Calculated properties

r²SCAN run on MnNb2N3 (P63/mcm) finished: net magnetization = 0.00 μB per atom
r²SCAN run on Ta-Mn-Fe compound TaMn₂Fe₆ (Imm2, No. 44) finished: net magnetization = 1.83 μB per atom